{"compound": "a-InGaZnO4 (cooling rate 270 K/ps)", "system": "O atom (neighbours Ga at 1.83 Å (which has 4 O), Zn at 1.96 Å (4 O), In at 2.13 Å (6 O)), defect-free, quenched sample 1, 1 eV broadening, energy scale calibrated to ZnO's measured peak", "method": "r2SCAN with half a core hole", "remark": "such values missed their lab check; a learned potential made the glass", "onset of the O K-edge absorption (where the cross-section reaches 0.25 Mb) [eV]": 532.27, "centroid of the O K-edge absorption (over 528 to 548 eV) [eV]": 538.59, "peak energy of the O K-edge absorption (1st of 5 peaks) [eV]": 534.4, "peak energy of the O K-edge absorption (2nd of 5 peaks) [eV]": 536.5, "peak energy of the O K-edge absorption (3rd of 5 peaks) [eV]": 538.3, "peak energy of the O K-edge absorption (4th of 5 peaks) [eV]": 541.9}
{"compound": "Y-doped layered hexagonal Ga0.75Sc0.25N (12.5% of cation sites, layers held flat)", "system": "stress-free, one quasi-random Ga30Sc12Y6N48 cell", "method": "HSE06 on r2SCAN+rVV10 geometries", "remark": "not checked against measurements", "highest filled level relative to the wurtzite phase's (aligned at the anions) [eV]": 0.80, "lowest empty level relative to the wurtzite phase's (aligned at the anions) [eV]": -0.08}
{"compound": "cubic NbN", "space_group": "Fm-3m", "system": "in tension along [111], other stresses relaxed", "method": "r2SCAN meta-GGA", "remark": "in r2SCAN the structure is unstable, or nearly so, even before it's strained", "transverse strain (perpendicular to the load and to [1-10], at 1% tensile strain) [%]": -0.4, "transverse strain (perpendicular to the load and to [1-10], at 2.5% tensile strain) [%]": -1.0, "transverse strain (perpendicular to the load and to [1-10], at 5% tensile strain) [%]": -1.9, "transverse strain (perpendicular to the load and to [1-10], at 7.5% tensile strain) [%]": -2.8, "transverse strain (perpendicular to the load and to [1-10], at 10% tensile strain) [%]": -3.7, "transverse strain (perpendicular to the load and to [1-10], at 12.5% tensile strain) [%]": -4.6}
{"compound": "rutile GeO2", "space_group": "P4_2/mnm", "system": "H interstitial defect, charge +1, Cs symmetry, local vibrational mode: the 2nd highest of 4, a bend or wag of H across its bond to O", "method": "r2SCAN meta-GGA", "harmonic wavenumber [cm-1]": 1270, "harmonic wavenumber (D in place of the defect's H) [cm-1]": 923, "harmonic wavenumber (¹⁸O in place of ¹⁶O at an O 0.99 Å from the defect's H) [cm-1]": 1268}
{"compound": "splitting of surface-bound H2O into adsorbed OH and one hydrogen adatom on the aluminum-terminated (100) face of RuAl precovered with 20.5 oxygen atoms per square nanometer", "system": "1.07 nm² cell", "method": "RPBE//rev-vdW-DF2", "remark": "the surface itself rearranges; an adsorbed state may be short-lived; the layer rearranges into a higher form than its reference, and a lower one may exist; the layer has a lower arrangement that the search missed; the barrier may be too high, as the path starts above the reactants' lowest state; may include a further rebuilding of the surface", "reverse activation barrier from the separately adsorbed products [eV]": 3.86}
{"compound": "nitrided SiO2 on Si(001)", "system": "Si atom (bonded to 4 O at 1.60 to 1.62 Å; 5.7 Å into the amorphous SiO2 from the interface) in a stack", "method": "HSE06 hybrid DFT", "remark": "one small model of the interface", "intrinsic-atomic-orbital (IAO) charge of Si (ground state) [e]": 1.85}
{"compound": "transition state of the gas-phase ligand exchange Si(CH3)3(N(CH3)2) + Si2H6 → SiH(CH3)2(N(CH3)2) + CH3SiH2SiH3", "system": "singlet path", "method": "ωB97X-D3(BJ)", "Si-C distance (breaking bond) [Å]": 2.22, "Si-C Mayer bond order (breaking bond)": 0.49, "Si-H distance (breaking bond) [Å]": 1.62, "Si-H Mayer bond order (breaking bond)": 0.45, "Si-H distance (forming bond) [Å]": 1.74, "Si-H Mayer bond order (forming bond)": 0.38}
{"compound": "W(110) with a 0.5 ML p(2×1) O overlayer in threefold hollow sites", "system": "reaction MoO2Cl2 → MoO2Cl* + Cl* (dissociative adsorption), 1.13 nm² cell", "method": "r2SCAN+rVV10", "remark": "not checked against measurements; other bonds change too", "reaction energy (from the separated reactants to the product) [eV]": -2.65}